Formula  Case  Method  Remark  log10 k (Eyring, per bond, k in s⁻¹, 80 °C, 1 M etchant)
wet-etch step in which aqueous HF2⁻ breaks the Si-O bond of the SiO2 cluster model Si(OSiH3)(OH)2-OH  associative attack at 1 molar etchant, with 3 more water molecules included explicitly  r2SCAN-D4/SMD//B3LYP-D4  this method missed its lab check; the change with temperature is unreliable  5.8